LiBiTi2O6 [R3] | DFT-HSE06 | calculated bandgap energy: 4.00 eV
ordered W₀.₇₅Mo₀.₂₅N [P3m1] | DFT-PBE | mean atomic volume: 11.9 Å³/atom
MnCoNi6 [Pmm2] | DFT-PBEsol | magnetic moment per atom: 1.05 μB per atom
Sn3Se2S4 [P-1] | PBE+D3(BJ) | calculated smallest direct gap: 1.109 eV